Computed values

AlN(10$\bar{1}$0) with one NH$_{2}$ adsorbed at each top-layer Al site and one H at each top-layer N site, Cl atom (bonded to Al) of intact adsorbed AlCl3, coverage 1.08 × 10¹⁴ cm⁻²; HSE06 ΔSCF on r²SCAN+rVV10 geometries (remark: not checked against measurements); Cl 2p3/2 core-electron binding energy shift (ΔCEBE) relative to Cl bound to Al in an isolated AlCl$_{3}$ molecule -4.27 eV